DFT results

Task: estimate the r2SCAN result for Ca9In4N (I4/m).
Answer: 3d-projected local density of states at the Fermi level per eV per calcium atom 0.54, 5s-projected local density of states at the Fermi level per eV per indium atom 0.034, 5p-projected local density of states at the Fermi level per eV per indium atom 1.23 and 2p-projected local density of states at the Fermi level per eV per nitrogen atom 0.081

Q: What does r2SCAN give for Sc2Pd4Sn3 (P-3m1)?
A: The 3d-projected local density of states at the Fermi level per eV per scandium atom is 0.72, the 4d-projected local density of states at the Fermi level per eV per palladium atom is 0.21, the 5s-projected local density of states at the Fermi level per eV per tin atom is 0.055 and the 5p-projected local density of states at the Fermi level per eV per tin atom is 0.36.

Q: What does r2SCAN give for Ti2Fe3Sb2 (R3m)?
A: The 3d-projected local density of states at the Fermi level per eV per titanium atom is 0.18, the 3d-projected local density of states at the Fermi level per eV per iron atom is 0.28, the 5s-projected local density of states at the Fermi level per eV per antimony atom is 0.003 and the 5p-projected local density of states at the Fermi level per eV per antimony atom is 0.043.

Q: What does r2SCAN give for C$_2$MoSc (P6$_3$/mmc)?
A: The 3d-projected local density of states at the Fermi level per eV per scandium atom is 0.24, the 4d-projected local density of states at the Fermi level per eV per molybdenum atom is 1.36 and the 2p-projected local density of states at the Fermi level per eV per carbon atom is 0.53.

Q: What does r2SCAN give for LaMg$_2$N$_2$ (P$\bar{3}$m1)?
A: The 5d-projected local density of states at the Fermi level per eV per lanthanum atom is 0.90, the 4f-projected local density of states at the Fermi level per eV per lanthanum atom is 0.14 and the 2p-projected local density of states at the Fermi level per eV per nitrogen atom is 0.084.

Q: What does r2SCAN give for Hf4ZnGeC2 (P-6m2)?
A: The 5d-projected local density of states at the Fermi level per eV per hafnium atom is 0.58, the 3d-projected local density of states at the Fermi level per eV per zinc atom is 0.017, the 4s-projected local density of states at the Fermi level per eV per germanium atom is 0.008, the 4p-projected local density of states at the Fermi level per eV per germanium atom is 0.12 and the 2p-projected local density of states at the Fermi level per eV per carbon atom is 0.069.

Q: What does r2SCAN+U give for NiO$_3$Pd (Imm2)?
A: The 3d-projected local density of states at the Fermi level per eV per nickel atom is 0.017, the 4d-projected local density of states at the Fermi level per eV per palladium atom is 0.088 and the 2p-projected local density of states at the Fermi level per eV per oxygen atom is 0.041.

Q: What does r2SCAN give for Ce$_5$CmN$_6$ (C2/m)?
A: The 5d-projected local density of states at the Fermi level per eV per cerium atom is 0.30, the 4f-projected local density of states at the Fermi level per eV per cerium atom is 1.70, the Fermi-level density of states projected onto Cm 6d orbitals (eV⁻¹ per Cm atom) is 0.30, the Fermi-level density of states projected onto Cm 5f orbitals (eV⁻¹ per Cm atom) is 0.10 and the 2p-projected local density of states at the Fermi level per eV per nitrogen atom is 0.031.

Task: estimate the r2SCAN result for BCo$_2$NiSc (P4/mmm).
Answer: 3d-projected local density of states at the Fermi level per eV per scandium atom 0.049, 3d-projected local density of states at the Fermi level per eV per cobalt atom 0.21, 3d-projected local density of states at the Fermi level per eV per nickel atom 0.078 and 2p-projected local density of states at the Fermi level per eV per boron atom 0.041

Q: What does r2SCAN give for Ga$_4$Ru$_5$Zr (P4/mmm)?
A: The 4d-projected local density of states at the Fermi level per eV per zirconium atom is 0.22, the 4d-projected local density of states at the Fermi level per eV per ruthenium atom is 1.03, the 4s-projected local density of states at the Fermi level per eV per gallium atom is 0.009 and the 4p-projected local density of states at the Fermi level per eV per gallium atom is 0.15.

Task: estimate the r2SCAN result for Cu$_2$FeO$_9$Sr$_3$ (P$\bar{3}$m1).
Answer: 4d-projected local density of states at the Fermi level per eV per strontium atom 0.033, 3d-projected local density of states at the Fermi level per eV per copper atom 0.17, 3d-projected local density of states at the Fermi level per eV per iron atom 0.031 and 2p-projected local density of states at the Fermi level per eV per oxygen atom 0.67

Q: What does r2SCAN+rVV10 give for CrSeTe (P3m1)?
A: The 3d-projected local density of states at the Fermi level per eV per chromium atom is 0.37, the 5s-projected local density of states at the Fermi level per eV per tellurium atom is 0.010, the 5p-projected local density of states at the Fermi level per eV per tellurium atom is 0.52 and the 4p-projected local density of states at the Fermi level per eV per selenium atom is 0.33.

Task: estimate the r2SCAN+U result for CaMn$_2$O$_6$Y (Pmc2$_1$).
Answer: 3d-projected local density of states at the Fermi level per eV per calcium atom 0.008, 4d-projected local density of states at the Fermi level per eV per yttrium atom 0.014, 3d-projected local density of states at the Fermi level per eV per manganese atom 0.39 and 2p-projected local density of states at the Fermi level per eV per oxygen atom 0.093

Q: What does r2SCAN give for BaO$_3$Sc (Pm$\bar{3}$m)?
A: The 5d-projected local density of states at the Fermi level per eV per barium atom is 0.073, the 3d-projected local density of states at the Fermi level per eV per scandium atom is 0.060 and the 2p-projected local density of states at the Fermi level per eV per oxygen atom is 1.07.

Task: estimate the r2SCAN+rVV10 result for Ag5AuTe6 (P-1).
Answer: 4d-projected local density of states at the Fermi level per eV per silver atom 0.11, 5d-projected local density of states at the Fermi level per eV per gold atom 0.089, 5s-projected local density of states at the Fermi level per eV per tellurium atom 0.012 and 5p-projected local density of states at the Fermi level per eV per tellurium atom 0.50

Q: What does r2SCAN give for Mg8Ag6Zn (R-3)?
A: The 4d-projected local density of states at the Fermi level per eV per silver atom is 0.026 and the 3d-projected local density of states at the Fermi level per eV per zinc atom is 0.005.

Task: estimate the r2SCAN result for LaPt2Ge2 (P21/m).
Answer: 5d-projected local density of states at the Fermi level per eV per lanthanum atom 0.66, 4f-projected local density of states at the Fermi level per eV per lanthanum atom 0.094, 5d-projected local density of states at the Fermi level per eV per platinum atom 0.33, 4s-projected local density of states at the Fermi level per eV per germanium atom 0.065 and 4p-projected local density of states at the Fermi level per eV per germanium atom 0.36

Q: What does r2SCAN give for Au$_4$CaIn$_2$Zn (R$\bar{3}$m)?
A: The 3d-projected local density of states at the Fermi level per eV per calcium atom is 0.32, the 5d-projected local density of states at the Fermi level per eV per gold atom is 0.066, the 3d-projected local density of states at the Fermi level per eV per zinc atom is 0.005, the 5s-projected local density of states at the Fermi level per eV per indium atom is 0.098 and the 5p-projected local density of states at the Fermi level per eV per indium atom is 0.44.

Q: What does r2SCAN give for Ta3Mn8In (P3m1)?
A: The 5d-projected local density of states at the Fermi level per eV per tantalum atom is 0.72, the 3d-projected local density of states at the Fermi level per eV per manganese atom is 0.59, the 5s-projected local density of states at the Fermi level per eV per indium atom is 0.027 and the 5p-projected local density of states at the Fermi level per eV per indium atom is 0.15.

Task: estimate the r2SCAN result for Mg4AgAu3 (R-3m).
Answer: 4d-projected local density of states at the Fermi level per eV per silver atom 0.028 and 5d-projected local density of states at the Fermi level per eV per gold atom 0.046

Task: estimate the r2SCAN result for Ca2Rh3IrGa4 (P-4m2).
Answer: 3d-projected local density of states at the Fermi level per eV per calcium atom 0.16, 4d-projected local density of states at the Fermi level per eV per rhodium atom 0.35, 5d-projected local density of states at the Fermi level per eV per iridium atom 0.28, 4s-projected local density of states at the Fermi level per eV per gallium atom 0.053 and 4p-projected local density of states at the Fermi level per eV per gallium atom 0.30

Q: What does r2SCAN give for Al$_2$FePd (P4/mmm)?
A: The 3d-projected local density of states at the Fermi level per eV per iron atom is 0.45, the 4d-projected local density of states at the Fermi level per eV per palladium atom is 0.16 and the 3p-projected local density of states at the Fermi level per eV per aluminum atom is 0.12.

Task: estimate the r2SCAN result for Ti5FeIr4 (P4/mmm).
Answer: 3d-projected local density of states at the Fermi level per eV per titanium atom 0.99, 3d-projected local density of states at the Fermi level per eV per iron atom 0.44 and 5d-projected local density of states at the Fermi level per eV per iridium atom 0.33

Task: estimate the r2SCAN result for Pd$_2$Pt$_5$Si$_3$ (Cmc2$_1$).
Answer: 4d-projected local density of states at the Fermi level per eV per palladium atom 0.29, 5d-projected local density of states at the Fermi level per eV per platinum atom 0.30 and 3p-projected local density of states at the Fermi level per eV per silicon atom 0.32

Task: estimate the r2SCAN result for NiSi$_2$Sr (R$\bar{3}$m).
Answer: 4d-projected local density of states at the Fermi level per eV per strontium atom 0.37, 3d-projected local density of states at the Fermi level per eV per nickel atom 0.22 and 3p-projected local density of states at the Fermi level per eV per silicon atom 0.23

Q: What does r2SCAN give for AlCu$_2$Pt$_5$ (Pbam)?
A: The 5d-projected local density of states at the Fermi level per eV per platinum atom is 0.57, the 3d-projected local density of states at the Fermi level per eV per copper atom is 0.30 and the 3p-projected local density of states at the Fermi level per eV per aluminum atom is 0.27.

Task: estimate the r2SCAN result for FrKN$_4$ (I4$_1$/amd).
Answer: 2p-projected local density of states at the Fermi level per eV per nitrogen atom 0.62

Task: estimate the r2SCAN result for Pd$_3$SnTe (Pmc2$_1$).
Answer: 4d-projected local density of states at the Fermi level per eV per palladium atom 0.29, 5s-projected local density of states at the Fermi level per eV per tin atom 0.087, 5p-projected local density of states at the Fermi level per eV per tin atom 0.48, 5s-projected local density of states at the Fermi level per eV per tellurium atom 0.040 and 5p-projected local density of states at the Fermi level per eV per tellurium atom 0.60

Task: estimate the r2SCAN result for C$_4$Hf$_2$NbSc (P2/m).
Answer: 3d-projected local density of states at the Fermi level per eV per scandium atom 0.071, 5d-projected local density of states at the Fermi level per eV per hafnium atom 0.078, 4d-projected local density of states at the Fermi level per eV per niobium atom 0.13 and 2p-projected local density of states at the Fermi level per eV per carbon atom 0.17

Q: What does r2SCAN give for BaPd$_2$Sb$_2$ (P4/nmm)?
A: The 5d-projected local density of states at the Fermi level per eV per barium atom is 0.46, the 4d-projected local density of states at the Fermi level per eV per palladium atom is 0.34, the 5s-projected local density of states at the Fermi level per eV per antimony atom is 0.050 and the 5p-projected local density of states at the Fermi level per eV per antimony atom is 0.57.

Q: What does r2SCAN give for AsBiHfTi (P$\bar{6}$m2)?
A: The 5d-projected local density of states at the Fermi level per eV per hafnium atom is 0.39, the 3d-projected local density of states at the Fermi level per eV per titanium atom is 0.82, the 6s-projected local density of states at the Fermi level per eV per bismuth atom is 0.006, the 6p-projected local density of states at the Fermi level per eV per bismuth atom is 0.043, the 4s-projected local density of states at the Fermi level per eV per arsenic atom is 0.001 and the 4p-projected local density of states at the Fermi level per eV per arsenic atom is 0.021.

Task: estimate the r2SCAN result for Fr$_2$SbTl$_3$ (C2/c).
Answer: 6s-projected local density of states at the Fermi level per eV per thallium atom 0.027, 6p-projected local density of states at the Fermi level per eV per thallium atom 0.42, 5s-projected local density of states at the Fermi level per eV per antimony atom 0.012 and 5p-projected local density of states at the Fermi level per eV per antimony atom 0.63